Simulation summary

optB86b-vdW gives an antiparallel bilayer of H-WTe2 on SnS2 in AbC BaB stacking (stacking notation starts at the bottom, capitals mark anions, common in-plane lattice imposed on the layers) (remark: not checked against measurements; rough, as the gap is nearly or fully closed; sensitive to the choice of valence shells) an energy relative to AbC AcA stacking of 31.15 meV per unit cell and an interlayer spacing d (between the facing atomic planes) of 3.279 Å.
r2SCAN predicts that As_Se at the Se core of the 30° Shockley partial dislocation in zinc monoselenide [F-43m] (b = 1/6⟨112⟩, ξ ∥ ⟨110⟩, slip plane (111), lowest-energy core configuration found, one defect every 16.0 Å along the line) (remark: this method missed its lab check in Si; includes the potential of a charged line, which depends on the cell) has a dislocation binding energy for a Fermi level 0.59 eV above the valence band maximum, positive if attractive of 1.50 eV and a dislocation binding energy for a Fermi level 1.77 eV above the valence band maximum, positive if attractive of -0.22 eV.
r²SCAN+rVV10 predicts that a surface N atom (bonded to 5 Ti, and to Si of the adsorbate; level with the adsorbate-free surface's top heavy atom) beside intact adsorbed SiH3(NMe2) on clean TiN(100) surface (0.86 nm⁻² coverage) has a shortest N–Ti bond length of 2.13 Å, a maximum N–Ti bond length of 2.25 Å and a r(N_surf–Si_ads) of 1.75 Å.
HSE06 on r²SCAN geometries predicts that an O atom (bonded to 1 In, 1 Ga and 1 Zn; 2.95 Å from the defect) at an O vacancy holding one H (charge -1; as H on metal; the missing O was bonded to 2 Ga and 1 Zn; nearest metals Ga at 1.5 Å, Ga at 1.5 Å, Zn at 2.0 Å, Zn at 3.8 Å and In at 3.8 Å) in InGaZnO4 (amorphous) (remark: such values missed their lab check; a learned potential made the glass; metals trap two of the electrons, and in HSE06 such forms are almost never as stable as charge +1) has a C_Q(¹⁷O) of 5.55 MHz.
HSE06 predicts that N on O's site next to a vacancy of Ga in β-Ga2O3 [C2/m] (on the Ga site with 4 O neighbours at a mean 1.84 Å and the O site with 3 Ga neighbours at a mean 1.87 Å, net spin 1 μB at charge -1 and 0 μB at charge -2, in a metastable form at charge -1) (remark: one charge is never the lowest (negative U); the host also self-traps holes; from an extrapolated curve; such barriers missed their lab check, and real ones can be far lower) has a hole capture barrier Eb (classical, CCD, initial charge state q = -2) of 0.18 eV.
r²SCAN+rVV10 gives a zero-bias MIM junction of FE HfO2(001) (Pca2_1) with W(110) on both sides (8 cation planes thick, bcc W strained to fit the film, abrupt single-domain model, polarization counted from cubic fluorite, with 1 O added for each outermost cation at its top interface, polarized toward the top interface) (remark: not checked against measurements) an out-of-plane polarisation at the film centre normalised to the bulk value of 99 %.
r²SCAN molecular dynamics gives one impact of a neutral 35 eV Ar atom on rearranged form of amorphous Al2O3 with F (incident along the normal, aimed at a point 0.1 Å from the highest Al atom, on a line that passes 0.84 Å from F 1.3 Å above the top and 0.10 Å from Al at the top, slab at 0 K, depths below the host's highest atom, negative above it) (remark: one trajectory, not a mean; a learned potential made the glass) a depth of the impinging particle after 1 fs of simulation time of -4.44 Å, a depth of the impinging particle after 6 fs of simulation time of -3.79 Å, a depth of the impinging particle after 11 fs of simulation time of -3.15 Å, a depth of the impinging particle after 16.1 fs of simulation time of -2.53 Å, a depth of the impinging particle after 18.2 fs of simulation time of -2.31 Å and a depth of the impinging particle after 22.9 fs of simulation time of -1.89 Å.
r2SCAN gives an O atom (bonded to 1 Ga and 2 Zn; 2.77 Å from the defect) at an O vacancy (charge +2; the missing O was bonded to 2 Ga and 2 Zn; nearest metals Zn at 2.1 Å, Ga at 2.5 Å, Ga at 2.6 Å, Ga at 2.6 Å and Zn at 2.7 Å) in non-crystalline Ga-Zn oxide of metal composition Ga:Zn = 1:2 (remark: such values missed their lab check; a learned potential made the glass) a C_Q(¹⁷O) of 3.22 MHz and a quadrupolar asymmetry parameter ηQ of 0.75.
r2SCAN predicts that Ce at the Zr position (Ce_Zr) in orthorhombic lead zirconium oxide (remark: this charge state isn't settled) has a shortest Ce–O separation, defect charge -3 of 2.25 Å and a displacement of Ce from the lattice site in charge state -3 of 0.17 Å.
B3LYP-D4/C-PCM predicts that the first transition state for cleavage of the Si–O bond in the SiO2 cluster model SiF3-OSi(OH)3 by OH⁻ in aqueous solution (no further explicit waters, etchant at 1 mol/L, associative path; at this point: Si-O forms and H transfer) has an internuclear distance of the scissile Si–O bond to the leaving group of 1.578 Å, a magnitude of the imaginary wavenumber of 89 cm-1, an incipient Si–O bond length of 2.585 Å and an angle between the incoming and leaving groups at the reaction center of 82 deg.
LDA gives layered hexagonal (held flat) AlN with Be on 25% of the cation sites and Ge on 25% of the cation sites (stress-free, one quasi-random Al24Be12Ge12N48 cell) (remark: not checked against measurements) an energy relative to the wurtzite phase of 349.3 meV per formula unit.
transition-state theory with Eckart tunneling on ωB97M-V//ωB97X-D3(BJ) predicts that the gas-phase abstraction Ru(EtCp)(dmpd) + F → Ru(CH3C(CH2)CHC(CH2)CH2)(EtCp) + HF (dmpd: 2,4-dimethylpentadienyl) (remark: not checked against measurements; in ωB97M-V at 300 °C it's limited by collisions, so only an upper bound; overstated, as the saddle lies below the reactants) has a log10 of the high-pressure-limit rate constant (cm³ molecule⁻¹ s⁻¹) at 100 °C of -9.3, a log10 of the high-pressure-limit rate constant (cm³ molecule⁻¹ s⁻¹) at 200 °C of -9.2, a log10 of the high-pressure-limit rate constant (cm³ molecule⁻¹ s⁻¹) at 300 °C of -9.2 and a log10 of the high-pressure-limit rate constant (cm³ molecule⁻¹ s⁻¹) at 400 °C of -9.2.
RPBE on r²SCAN geometries gives vacancy-assisted Os migration in hafnium metal [P6_3/mmc] (substituting for Hf, as a complex with a vacant Hf site) (remark: not checked against measurements) an in-plane migration barrier, (001) plane of 0.93 eV, an upper bound on the barrier to 3D long-range migration, Em of 1.09 eV, a highest saddle-point energy for solute jumps, relative to the most stable solute–vacancy pair of 0.93 eV and a solute–vacancy binding energy (positive = attractive) of 0.17 eV.
r²SCAN-D4/SMD//B3LYP-D4 gives the aqueous cleavage of the Si-O bond of Si(OH)3-OGe(OH)3 (a cluster model of SiGe's oxide) by H2F3⁻ (3 further explicit waters, etchant at 1 mol/L, associative path) (remark: this method missed its lab check) a G_rel of the reactant complex (RC) at 25 °C, with the infinitely separated reactants set to zero of -16.0 kJ/mol, a free energy of the Si–F bond-forming transition state TS1 relative to the isolated reactants at 25 °C of 25.5 kJ/mol, a ΔG(INT1, adduct) at 25 °C relative to separated reactants of 8.5 kJ/mol, a G(INT2, adduct) − G(separated reactants) at 25 °C of 6.2 kJ/mol and a free energy of the product complex with respect to the isolated reactants at 25 °C of -22.3 kJ/mol.
r2SCAN gives a Ga atom (bonded to 5 O; 3.75 Å from the defect) at interstitial H (charge -1; as H on metal; nearest metals Zn at 1.7 Å, Ga at 2.0 Å, In at 2.2 Å, In at 2.3 Å and Zn at 2.9 Å) in a-InGaZnO (In:Ga:Zn = 2:3:1) (remark: not checked against measurements; a learned potential made the glass; usually not the lowest form at this charge; without the cell's charged background, about 0.2 eV higher per unit of positive charge; with the core hole its sign may differ) an initial-state gallium 1s core-electron binding energy minus its mean value in the film without defects of 0.18 eV and a ΔEB(Ga 1s, initial state) with respect to the same site in the defect-free cell of -0.06 eV.
r²SCAN on r²SCAN+rVV10 geometries predicts that a B atom (in BF2; bonded to 2 F, and to Ge of the surface) of reacted BF3 (split into BF2 (on Ge) and F (on Si)) on clean, dimerized Si0.5Ge0.5(100) with p(2x2) dimer buckling (0.82 nm⁻² coverage) (remark: one random arrangement of the alloy; other products may be lower; less sure, as electrons probably drifted into a level that the hole pulls down) has a Bader charge of B with the core hole (hole charge included) of 1.17 e and an adsorbate's uptake of Bader electrons in response to core ionisation (overstates the charge transfer) of 0.94.
TASK on r²SCAN geometries gives Si (Fd-3m) with Ti on 0.781% of the Si sites (3.9×10²⁰ cm⁻³) (periodic array of neutral dopants, at the undoped r2SCAN lattice, no spin-orbit coupling) (remark: not checked against measurements) a ΔE of the lowest split CBM level (doped minus undoped) of -0.088 eV, an unfolded spectral weight of the lowest component of the split conduction band minimum of 60 %, a dopant-induced shift of the second-lowest CBM sublevel of 0.130 eV, a spectral weight of the second-lowest level formed by splitting of the conduction band edge Ec of 22 %, a change in energy on doping of the third-lowest component of the split conduction band edge of 0.237 eV and a SW of the third-lowest conduction-band-edge sublevel of 13 %.
r²SCAN ΔSCF gives a Zn atom (with a share of the trapped electrons; neighbours O at 1.98, 2.04 and 2.18 Å; nearest metal Ga at 2.61 Å; 1.67 Å from the defect) at an O vacancy (charge 0; the missing O was bonded to 1 Ga and 3 Zn; nearest metals Ga at 1.6 Å, Zn at 1.7 Å, Zn at 1.8 Å, Zn at 2.7 Å and Zn at 3.0 Å) in amorphous In-Ga-Zn oxide (In:Ga:Zn = 1:3:6) (remark: not checked against measurements; a learned potential made the glass) a zinc 2p core-level binding energy minus its mean value in the film without defects of 0.27 eV.
transition-state theory on HSE06-D3(BJ)//r²SCAN+rVV10 with a CCSD(T) cluster correction gives the etch step (*Si)SiF3 + Br(g) → *Si• + SiBrF3(g) (Br• breaking the last Si-Si back bond; once the site has reacted with 2 F2) on Si(110) capped by a monolayer of F, one on each topmost Si (surface area of 1.25 nm² per cell) (remark: this method missed its lab check on barriers; a lower path may exist; semilocal DFT tends to lower or remove radicals' barriers; without the halogen atom's spin-orbit coupling) a log10 of the rate per vacant site in s⁻¹ for barrier crossing from the gas phase, 1 Torr and 25 °C of -7.2, a log10 of the rate per vacant site in s⁻¹ for barrier crossing from the gas phase, 1 Torr and 250 °C of -2.3 and a log10 of the rate per vacant site in s⁻¹ for barrier crossing from the gas phase, 1 Torr and 600 °C of 0.3.
harmonic transition-state theory on r²SCAN+rVV10//rev-vdW-DF2 predicts that the elementary step CpZrCl3* + AlI2* → CpZrCl2* + AlClI2* on ZrAl3(110) (D0_23, Al-terminated) (remark: the same calculation in rev-vdW-DF2 missed its lab check on barriers) has a log10(kf/s⁻¹) at 200 °C, per site at unit coverages of 9.4, a log10(kf/s⁻¹) at 300 °C, per site at unit coverages of 9.9, a log10(kf/s⁻¹) at 400 °C, per site at unit coverages of 10.2 and a log10 of the reverse rate constant in s⁻¹ at 300 °C, per site at unit coverages of 5.9.
r²SCAN molecular dynamics gives the recoil ejection of Cl from the surface of initially bare Ru(0001), then modified (added Cl: 15.9 per nm²) (kick along the outward normal to the Cl atom, which has 1 Cl-Ru bond to the surface and is outermost, 0.76 nm² cell at 0 K, one trajectory after a recoil of 3.496 eV) an upward displacement of the Cl atom at 13.69 fs of 0.58 Å, an upward displacement of the Cl atom at 25.8 fs of 1.01 Å, an upward displacement of the Cl atom at 43.33 fs of 1.52 Å, an upward displacement of the Cl atom at 68.72 fs of 2.06 Å, an upward displacement of the Cl atom at 98.86 fs of 2.55 Å and an upward displacement of the Cl atom at 134.59 fs of 3.03 Å.
r2SCAN gives antipolar o-HfO2 (Pbca) with 6.25% Sc cation substitution compensated by 1.56% vacancies on the O sublattice (epitaxially strained to the (111) plane of the polar phase at +1% biaxial strain, in its own lowest-energy orientation, single Hf30Sc2O63 SQS) (remark: not checked against measurements) a minimum pseudocubic lattice parameter of 5.040 Å, an intermediate pseudocubic lattice parameter of 5.087 Å and a maximum pseudocubic lattice parameter of 5.260 Å.
HSE06 on r²SCAN geometries gives a Ga atom (bonded to 4 O; to 5 O without the defect; 3.94 Å from the defect) at an O vacancy (charge 0; the missing O was bonded to 1 In and 2 Ga; nearest metals In at 1.4 Å, Ga at 1.5 Å, Ga at 2.5 Å, In at 3.4 Å and Ga at 3.6 Å) in non-crystalline In-Ga oxide of metal composition In:Ga = 1:5 (remark: such values missed their lab check; a learned potential made the glass) a gallium-71 quadrupolar coupling C_Q of -13.3 MHz.
HSE06 (partly with r²SCAN force constants) + T-matrix and Boltzmann transport predicts that Mn incorporated on the C sublattice in 4H-SiC (4H polytype, quasi-cubic (k) C site, charge +1, 2 unpaired electrons, Mn relaxed off the site, like an interstitial beside a vacancy, no free-carrier scattering, 1e20 defects/cm³) (remark: the same calculation in r2SCAN missed its lab check on dopants that give free carriers; the defect's scattering is probably a little low; leaves out scattering by the defect's spin or reorientation; from a small supercell, whose images affect the defect strongly) has an average inverse phonon lifetime due to defects at 2 THz of 0.71 ns⁻¹, an average inverse phonon lifetime due to defects at 3 THz of 5.5 ns⁻¹, an average inverse phonon lifetime due to defects at 4 THz of 59 ns⁻¹, an average inverse phonon lifetime due to defects at 6 THz of 180 ns⁻¹, an average inverse phonon lifetime due to defects at 8 THz of 200 ns⁻¹ and an average inverse phonon lifetime due to defects at 12 THz of 150 ns⁻¹.
rev-vdW-DF2 gives a bilayer of WSiGeN4 (N-Ge-N-W-N-Si-N from the bottom) on MoSi2N4 midway between AbBcBbA BaAcAaB and AbBcBbA CbBaBbC stacking (stacking notation starts at the bottom, capitals mark anions, common in-plane lattice imposed on the layers) (remark: not checked against measurements) an energy relative to AbBcBbA BaAcAaB stacking of 29.71 meV per unit cell, an interlayer spacing d (between the facing atomic planes) of 3.042 Å and an electrostatic potential step Δφ across the slab (vacuum above minus below) of 557.6 mV.
r2SCAN predicts that an O atom (bonded to 2 In and 2 Zn; 3.83 Å from the defect) at interstitial H (charge -1; as H on metal; nearest metals Zn at 1.9 Å, In at 1.9 Å, Zn at 2.1 Å, Zn at 2.2 Å and In at 3.4 Å) in amorphous In-Ga-Zn oxide (In:Ga:Zn = 2:1:3) (remark: not checked against measurements; a learned potential made the glass; usually not the lowest form at this charge; includes a lasting rearrangement of the glass; without the cell's charged background, about 0.2 eV higher per unit of positive charge; with the core hole its sign may differ) has an initial-state oxygen 1s core-electron binding energy minus its mean value in the film without defects of -0.43 eV and a ΔEB(O 1s, initial state) with respect to the same site in the defect-free cell of -0.50 eV.
PW6B95-D3(BJ)//ωB97X-D3(BJ) gives the protonolysis reaction SnCl3F(g) + HF(g) → SnCl2F2(g) + HCl(g) (remark: the same calculation in ωB97M-V missed its lab check on activation energies) a ΔH‡ (298 K, singlet path, vs. separated reactants) of 54.4 kJ/mol.
ωB97M-V/SMD//B3LYP-D4 gives the reaction of AlCl2(H2O)–NHAl(OH)2(H2O) (model compound for AlN) with HF and the H3O⁺ ion that cleaves the Al–N linkage in water (with 3 extra waters treated explicitly, 1 mol L⁻¹ preassembled etchant, metal first coordinates the incoming group) (remark: this method missed its lab check; the metal has fewer neighbors than in many solids, so may react far more easily than its film; the metal may hold too few waters; ωB97M-V's barriers on metals are below measured ones; forms with a further bridge, which can be much lower, were left out) a gas-phase ΔEel part of the activation Gibbs energy at 25 °C of 83.0 kJ/mol, a ΔΔG‡_solv (continuum model, 25 °C) of -13.3 kJ/mol, a ZPE contribution to ΔG‡ at 25 °C of -8.4 kJ/mol, a thermal enthalpy correction to ΔG‡ (excluding ZPE) at 25 °C of 1.1 kJ/mol and an entropic component of the activation free energy (−TΔS, 25 °C) of -3.0 kJ/mol.
HSE06 on r²SCAN geometries gives P63mc AlN containing 3.0×10²¹ cm⁻³ of Si_Al substitutional defects (6.25% of Al sites) (ordered neutral dopants, r2SCAN lattice parameters of the pristine host, site symmetry 3m, spin-orbit coupling neglected) (remark: not checked against measurements; another form is close in energy, and other methods may prefer it; its carriers are neither clearly free nor bound; the conduction band edge is ill-defined) a ΔE of the lowest split CBM level (doped minus undoped) of -0.842 eV, an unfolded spectral weight of the lowest component of the split conduction band minimum of 39 %, a dopant-induced shift of the second-lowest CBM sublevel of 0.138 eV and a spectral weight of the second-lowest level formed by splitting of the conduction band edge Ec of 56 %.
PBEsol ΔSCF on r²SCAN+rVV10 geometries predicts that a surface N atom (bonded to 3 Ta, and to Ta of the adsorbate; 0.2 Å above the adsorbate-free surface's top heavy atom) beside the adsorbed product of the step N-TaCl4* + NH2 → N-TaCl3(NH2)* + Cl (earlier: TaCl5 binds at N-H and loses Cl as HCl) on θ-TaN(0001), with a full layer of NH in the places of the next N (1.12 nm⁻² coverage) (remark: its lab check passed, but had no case like this; an idealized termination; the slab is probably too thin, so it may be 0.4 eV off; the product may have lower forms) has a binding energy of the N 1s photoemission line (zero at the Fermi level, calibrated using one measured line) of 396.90 eV and a ΔEB(N 1s) relative to the substrate line of -1.33 eV.
r2SCAN predicts that an In atom (neighbours O at 2.05, 2.06, 2.11 and 2.23 Å; H at 2.10 Å; nearest metal In at 3.30 Å; 2.1 Å from the defect) at an O vacancy holding two H (charge +2; as one H on metal and a hydroxyl; the missing O was bonded to 4 In; nearest metals In at 2.2 Å, In at 2.2 Å, In at 2.2 Å, In at 2.7 Å and In at 3.8 Å) in non-crystalline In-Ga oxide of metal composition In:Ga = 3:1 (remark: not checked against measurements; a learned potential made the glass; without the cell's charged background, about 0.2 eV higher per unit of positive charge; with the core hole its sign may differ) has an initial-state indium 1s core-electron binding energy minus its mean value in the film without defects of 0.75 eV and a ΔEB(In 1s, initial state) with respect to the same site in the defect-free cell of 0.63 eV.
HSE06 ΔSCF on r²SCAN+rVV10 geometries gives a C atom (in CHO; bonded to H and O, and to O of the surface) of reacted CO (turned into CHO2 (with OH from the slab, on Ge)) on (OH + H)/Ge(100)-(2×1) (one pair per dimer, all OH on one side of the row) (0.78 nm⁻² coverage) (remark: other products may be lower; less sure, as electrons probably drifted into a level that the hole pulls down) a BE(C 1s) relative to E_vac of the surface prior to adsorption (single-line experimental calibration) of 293.13 eV.